| Compound | Space group | Case | Method | Remark | Result |
|---|---|---|---|---|---|
| RuTi | Pm-3m | dissolved Zr, rich limits set by the pure elements or spontaneous vacancies, ignoring other compounds | r2SCAN | this method missed its lab check; this route is in doubt | equilibrium activation energy for diffusion by the Ti vacancy mechanism, relative to its most stable site (Ru-rich limit) 4.62 eV; Ti-rich equilibrium activation enthalpy of diffusion via V_Ti, with its most stable site as the zero of energy 6.31 eV |
| a bilayer of GaSe-type GaInSe2 (Se-Ga-In-Se from the bottom) on GaSe-type GaInSe2 (Se-In-Ga-Se from the bottom) midway between AbbA BccB and AbbA CaaC stacking | - | sites lettered from the bottom, anions in capitals | rev-vdW-DF2 | not checked against measurements; sensitive to the choice of valence shells | total energy relative to the AbbA BccB-stacked bilayer 18.00 meV per unit cell; vertical separation between the closest atomic planes of neighboring layers 3.262 Å |
| 4H-SiC (P63mc) with Tl on 6.25% of the C sites (3.0×10²¹ cm⁻³) | - | periodic array of neutral dopants, site beside 4 Si (hexagonal), at the undoped r2SCAN lattice, site symmetry 3m, no spin-orbit coupling | LAK on r2SCAN geometries | not checked against measurements; the structure may be peculiar to so small a cell; another form is close in energy, and other methods may prefer it | Ē(Tl p, CB) − E_VBM 3.42 eV; bottom of the Tl p level in the conduction band (above the valence band edge) 2.91 eV; top of the Tl p level in the conduction band above the valence band edge 3.86 eV; filling of the Tl p level in the conduction band 0.0 %; share on Tl of the Tl p level in the conduction band 34 % |
| InSb:C (F-43m, N_C = 4.5×10²⁰ cm⁻³, 3.12% of Sb sites) | - | non-SOC calculation, ordered array of charge-neutral dopants, undoped r2SCAN+rVV10 cell parameters | r2SCAN | not checked against measurements; the doped cell's gap is inverted | M_rms·V_cell for dopant scattering of holes (q = 0.48 Å⁻¹, states 0.25 eV from E_v) 86 eV Å³ |
| normal Si-Si bond near the interface between SiO2 and Si0.75Ge0.25(001) strained to the Si lattice constant | - | 1.5 Å into the Si0.75Ge0.25 from interface 1, total charge 0, reaction: Si-Si + H2 → Si-H + H-Si | r2SCAN | one path at one site in one model; not checked against measurements | initial-state energy, E_IS, with the lone neutral site and H2 in the gas phase as the energy zero 1.24 eV; saddle-point energy relative to the neutral site and H2 at infinite separation 2.29 eV; relative energy of the final state (zero: separated neutral site and H2 gas molecule) 0.83 eV |
| gas-phase conversion of GeH4 to GeH3PH2 via protonolysis by PH3 with release of H2 | - | - | ωB97X-D3(BJ) | - | singlet TS entropy relative to isolated reactants (T = 298 K, p = 1 bar) -120.0 J/(mol K); ZPE correction to the singlet barrier height measured from the isolated reactants -1.7 kJ mol⁻¹ |
| cubic CoSi | P213, no. 198 | freestanding 3.07 nm (100) film, 56-atomic-layer slab, Co/Si termination on both sides, each cleaved 1.32 Å above the next Co/Si layer, in-plane current along the more conductive <100> direction at 300 K | r2SCAN | not checked against measurements; magnetic here, unlike the bulk, perhaps spuriously; functionals differ widely on its moments | ballistic-limit G/W (chemical potential shift Δμ = -0.2 eV) 7.80 G₀/nm; ballistic-limit G/W (chemical potential shift Δμ = -0.1 eV) 4.71 G₀/nm; ballistic-limit G/W (chemical potential shift Δμ = +0.1 eV) 5.17 G₀/nm; ballistic-limit G/W (chemical potential shift Δμ = +0.2 eV) 5.73 G₀/nm |
| amorphous In-Ga-Zn oxide (In:Ga:Zn = 3:1:1) | - | Ga atom (bonded to 4 O; 3.73 Å from the defect) at interstitial H (charge +1; as a hydroxyl; nearest metals In at 2.5 Å, Ga at 2.6 Å, In at 2.7 Å, In at 2.7 Å and In at 2.7 Å) | HSE06 on r2SCAN geometries | such values missed their lab check; a learned potential made the glass | ⁷¹Ga quadrupole coupling C_Q (eQV_zz/h) 13.2 MHz |
| formation of 2 NH2* from N2H4* on Ir(211) at a precoverage of 1.8 CH2CHCH2 nm⁻² | - | periodic surface cell of 1.09 square nanometres | harmonic transition-state theory on rev-vdW-DF2 | this method missed its lab check on clean surfaces' barriers | log10 of the forward rate coefficient in s⁻¹ at 200 °C 11.5; log10 of the forward rate coefficient in s⁻¹ at 300 °C 11.8; log10 of the forward rate coefficient in s⁻¹ at 400 °C 12.1; log10 of the reverse rate constant in s⁻¹ at 300 °C, per site at unit coverages -10.6 |
| clean W(110) | - | surface W atom (bonded to 10 W, and to N of the adsorbate; 0.1 Å above the adsorbate-free surface's top heavy atom) beside intact adsorbed trimethyl(pyrrolidino)silane, θ = 0.88 nm⁻² | r2SCAN+rVV10 | - | minimum W–W bond length 2.75 Å; length of the longest tungsten–tungsten bond 3.20 Å; W–N bond length to the adsorbate 2.48 Å |
| SiH4 adsorbed on a silicon-terminated Mo3Si(110) slab precovered with 7.4 bromine atoms per nm² | - | periodic surface cell of 1.35 square nanometres | RPBE//rev-vdW-DF2 | a rough estimate, and no saddle | penetration barrier through the adlayer, relative to the gas-phase molecule 1.61 eV |
| fluorinated α-Al2O3(0001), with 10.2 F per nm² | - | reaction Al(CH3COO)3* → Al vacancy + Al(CH3COO)3(g) at a top Al atom (originally bonded to 3 F and 3 O), in a rebuilt form of the surface, 1.37 nm² cell | rev-vdW-DF2//r2SCAN+rVV10 | not checked against measurements; the surface has many rebuilt forms, and lower ones may exist | desorption energy of the volatile etch product 5.35 eV |
| oxygen vacancy with an added hydrogen atom near the interface of amorphous SiO2 deposited on monolayer MoS2 | - | within non-crystalline SiO2, 1.8 Å from interface no. 1 | HSE06+D3(BJ) | one site in one model; includes a wider rearrangement of the stack; the passivant doesn't stay bonded at the defect; not checked against measurements | energy released on binding a free H atom, with the defect in charge state +2 both before and after 0.77 eV |
| alpha-quartz SiO2 | - | C_Si-Li_i pair, charge 0, spin 1/2, about C1 symmetry, nucleus: O with 1 C at 1.35 Å and 1 Si at 1.64 Å, 1.35 Å from the atom with the most spin | PBEsol on HSE06 geometries | - | isotropic ¹⁷O HFCC -4.82 MHz; anisotropic ¹⁷O hyperfine coupling constant b (A∥ = a + 2b) -18.1 MHz; ¹⁷O C_Q -8.94 MHz; integrated spin magnetization in the atom's Voronoi volume 0.100 electrons |
| elementary step N2O* ⟶ NO* + N* on a Ru(0001) surface precovered with 4-isopropyltoluene at 0.6 nm⁻² | - | 1.59 nm² cell, cymene: p-cymene | harmonic transition-state theory on rev-vdW-DF2 | this method missed its lab check on clean surfaces' barriers | log10 of the forward rate coefficient in s⁻¹ at 200 °C 12.1; log10 of the forward rate coefficient in s⁻¹ at 300 °C 12.2; log10 of the forward rate coefficient in s⁻¹ at 400 °C 12.3; log10 of the reverse rate constant in s⁻¹ at 300 °C, per site at unit coverages -7.6 |
| reaction Ta((CH3)3CN)(N(CH3)2)2N* + H* → Ta((CH3)3CN)(N(CH3)2)N* + HN(CH3)2* on N-terminated ε-TaN(10-11) | - | - | rev-vdW-DF2 | this method puts whole depositions too far uphill | surface reaction energy ΔE, each adsorbate in its own cell -0.08 eV |
| AlF3 | - | Al knock-on, α-AlF3 structure, struck atom bonded to 6 F, 176-atom cell, T = 0 K, recoil along [1 -0.14 -0.86 -0.18] (four-index hexagonal axes), 22° off the nearest bond vector, passing 0.5 Å from the F atom 4.1 Å ahead, one 56.3 eV recoil run | r2SCAN molecular dynamics | - | instantaneous KE of the primary recoil (t = 3.37 fs) 46.61 eV; instantaneous KE of the primary recoil (t = 5.11 fs) 31.17 eV; instantaneous KE of the primary recoil (t = 7.07 fs) 22.47 eV; instantaneous KE of the primary recoil (t = 10.78 fs) 19.79 eV; instantaneous KE of the primary recoil (t = 16.58 fs) 17.01 eV; instantaneous KE of the primary recoil (t = 24.55 fs) 13.91 eV |
| CH3NC(CH3)NCH2* → CH3NC(CH2)NCH2* + H* step on the (001) face of Al/Cu-terminated η2-CuAl, indexed with b < c < a | - | - | harmonic transition-state theory on RPBE//rev-vdW-DF2 | - | log10 of the forward rate coefficient in s⁻¹ at 200 °C -4.2; log10 of the forward rate coefficient in s⁻¹ at 300 °C -1.3; log10 of the forward rate coefficient in s⁻¹ at 400 °C 0.8; log10 of the reverse rate constant in s⁻¹ at 300 °C, per site at unit coverages 7.8; log10 of the reaction probability per gas-surface collision at 300 °C -0.3 |
| Ge_1 on Ag(111) | - | - | PBEsol | not checked against measurements | adsorption energy referenced to the isolated gas-phase atom (negative if bound) -3.325 eV |
| unsupported (001) nanosheet comprising 6 cationic layers of antipolar Pbca-ZrO2 | - | 10.1 × 5.3 × 5.1 Å indexing cell, bare, 1 Zr replaced by Al and 1 H in interstitial sites per 53 Å² cell, dopants in the top cation layer | r2SCAN+rVV10 | not checked against measurements | ⟨ECoN⟩ of Al 5.0; mean aluminum bond length ⟨d⟩ 1.880 Å; mean QTAIM charge of Al 2.50 e; smallest Al-to-H distance r_min 2.41 Å; bond-vector change averaged over bonds far from the dopants 0.00 Å |
| 3C-SiC | F-43m, no. 216 | Li_C defect, Q = +1 e, N_unpaired = 2, Li shifted off the lattice site (quasi-interstitial with adjacent vacancy), free-carrier scattering omitted, N_defect = 1 x 10^20 cm^-3 | r2SCAN + T-matrix and Boltzmann transport | this method missed its lab check on dopants that give free carriers; the defect's scattering is probably a little low; leaves out scattering by the defect's spin or reorientation; rough, as a distortion around the defect is nearly unstable | mean phonon scattering rate at 2 THz due solely to defect-induced IFC changes 46 ns⁻¹; mean phonon scattering rate at 3 THz due solely to defect-induced IFC changes 260 ns⁻¹; mean phonon scattering rate at 4 THz due solely to defect-induced IFC changes 290 ns⁻¹; mean phonon scattering rate at 6 THz due solely to defect-induced IFC changes 200 ns⁻¹; mean phonon scattering rate at 8 THz due solely to defect-induced IFC changes 170 ns⁻¹; mean phonon scattering rate at 12 THz due solely to defect-induced IFC changes 150 ns⁻¹ |
| am-Ga2O3 | - | Ga atom (neighbours O at 1.86, 1.88, 1.89 and 1.92 Å; nearest metal Ga at 2.99 Å; 3.99 Å from the defect) at an O vacancy with one H 3.0 Å away (charge 0; as H on metal; the missing O was bonded to 3 Ga; the metals nearest to the vacant site are Ga at 1.2 Å, Ga at 1.8 Å, Ga at 2.5 Å, Ga at 3.1 Å and Ga at 3.2 Å) | LAK on r2SCAN geometries | a learned potential made the glass; this form is never the stable one in HSE06 | s-like net spin within the atom's PAW radius 0.002 electrons; p-electron spin moment of the atom within its PAW sphere 0.002 electrons; n_d↑ − n_d↓ in the atom's PAW sphere 0.001 electrons |
| monoclinic HfO2 | P21/c | C on O's site next to Ca on Hf's site, charge 0, spin 1, on the O site with 3 Hf at a mean 2.08 Å, about C1 symmetry, nucleus: Hf with 6 O at 2.02 to 2.28 Å and 1 C at 2.51 Å, 2.51 Å from the atom with the most spin | PBEsol on HSE06 geometries | - | integrated spin magnetization in the atom's Voronoi volume 0.084 electrons |
| Zn_Hf point defect close to the interface of amorphous HfO2 on amorphous InGaZnO4 | - | located 1.3 Å from interface 2 within amorphous HfO2, 6 O nearest neighbours, E_F at VBM(a-InGaZnO4), μ referenced to hcp Zn, hcp Hf | HSE06 | one site in one model; a hybrid's energy for a metal is a doubtful reference; not checked against measurements | defect formation energy in charge state -1 11.17 eV; defect formation energy in charge state -2 13.03 eV |
| diffusion of subsurface N toward the Si/Ti-terminated Ti5Si3(0001) surface | - | 2.1 N atoms/nm², from the lowest-energy site at a depth of 2.15–4.3 Å to the lowest-energy site within 2.15 Å below the surface | r2SCAN+rVV10 + harmonic transition-state theory on rescaled rev-vdW-DF2 geometries and vibrations | not checked against measurements; the slab may have a lower magnetic state | log₁₀ rate constant (s⁻¹) at 200 °C -24.0; log₁₀ rate constant (s⁻¹) at 300 °C -17.5; log₁₀ rate constant (s⁻¹) at 400 °C -13.0 |
| the reaction MoCp(CO)2(NO)* + O* → MoCp(CO)(NO)* + CO2* on Mo(321) precovered with 10.8 O per nm² | - | 1.67 nm² cell | rev-vdW-DF2 | the barrier may be too high, as the path starts above the reactants' lowest state; the layer rearranges into a higher form than its reference, and a lower one may exist | Mo-C bond length in the transition state (breaking bond) 2.60 Å; forming C-O bond distance at the TS 1.39 Å; magnitude of the TS imaginary frequency with the slab atoms held fixed 163 cm^-1; Bader charge on the adsorbate in the transition state (net) -3.31 e; ZPE difference between transition state and initial state -0.04 eV |
| orthorhombic ZrSi2 | Cmcm, no. 63 | bound F–vacancy pair, with the vacancy on the Si site,, minimum-energy Si position, F coordination: 2 Zr + 3 Si | r2SCAN | - | nearest F–Zr separation 2.23 Å; nearest F–Si separation 2.81 Å; F offset from the closest perfect-lattice Si position (a vacancy) 0.76 Å |
| InGaZnO4 in non-crystalline form | - | reaction Zn-O + H2 → Zn-H + H-O of one molecule with one Zn-O bond, for one 2.06 Å bond taken as typical, with O (coordinated to 2 Zn and 2 In, at 84°, 115° and 138° to the bond) displaced from the attacked Zn (5-fold coordinated by O) | r2SCAN+rVV10 | this method missed its lab check on reaction energies; a learned potential made the glass; other bonds change too; the search is unsure in glasses with a metal; reducing the cations instead may be far more favourable | E(product) − E(empty glass) − E(free molecule) 1.11 eV |
| H/Si(001)-(2×1), H-covered everywhere but the reaction site | - | reaction GeH3C4H9(g) → GeH2C4H9* + H* (dissociative adsorption) at neighbouring atoms of two dimers in one row (bare Si and bare Si), 2.36 nm² simulation cell | r2SCAN+rVV10 | the saddle may be that of another motion | transition-state interatomic distance of the Ge–Si bond made in the reaction 3.42 Å; transition-state interatomic distance of the H–Si bond made in the reaction 1.72 Å; transition-state interatomic distance of the Ge–H bond broken in the reaction 1.72 Å; lower bound on ν_imag at the transition state 41 cm^-1 |
| cubic BN | F-43m, no. 216 | Fe_B defect, charge state -1, 4 unpaired electrons | r2SCAN | - | Fe off-site displacement Δr 0.00 Å |
| C:Hf0.5Zr0.5O2 (antipolar Pbca, C on 1.56% of anion sites, compensating V_O on 1.56% of O sites) | - | zero stress, one Hf16Zr16CO62 special quasirandom structure (SQS) | r2SCAN | not checked against measurements | ΔE relative to the polar Pca2_1 phase -9.3 meV per formula unit |
| trigonal Nb2N | P-31m, no. 162 | vacancy-mediated migration of Y, at a Nb lattice site with a paired Nb vacancy, rich limits bounded by the pure elements or by spontaneously forming vacancies, no competing compounds included | PBEsol on r2SCAN geometries | the same calculation in r2SCAN missed its lab check; diffusion in real samples may be far faster | activation energy of diffusion with equilibrium vacancies, Nb-rich 6.47 eV; activation energy of diffusion with equilibrium vacancies, N-rich 4.86 eV |